DFT results

formula	space group	system	theory	remark	result
Ca3TlN	Pm-3m	Na substituting for Ca, 1 in 24	BEEF-vdW	doubtful	average DOS within approximately ±0.4 eV of the Fermi level 0.665 states/eV per atom
AuMg2Y	No. 216	calcium substitutional on yttrium (Ca(Y)), on 1 of 8 sublattice sites	optPBE-vdW	-	average DOS within approximately ±0.4 eV of the Fermi level 0.556 states/eV per atom
PtCu3	Pm-3m	Hf substituting for Cu, 1 in 24	GGA-PBEsol	-	average DOS within approximately ±0.4 eV of the Fermi level 0.339 states/eV per atom
S2Ta	No. 166	bismuth substitutional on tantalum (Bi(Ta)), on 1 of 8 sublattice sites	LDA	-	average DOS within approximately ±0.4 eV of the Fermi level 0.442 states/eV per atom
InLa2Zn	No. 123	(1 1 0) surface plane, 8.0 Å thick film	HSE06	-	work function 3.2 eV
Al5CoSc3	No. 38	nickel substitutional on cobalt (Ni(Co)), on 1 of 4 sublattice sites	PET-OMat-S (machine-learned potential)	-	substitutional energy -0.3 eV
TiTaWMo	F-43m	Cr substituting for Mo, 1 in 8	r²SCAN	-	substitutional energy 0.3 eV
AgCaCu4	No. 216	neutral copper vacancy (V(Cu)), relative to the pure elements, supercell of 24 atoms	PET-OMat-S (machine-learned potential)	-	defect formation energy 0.8 eV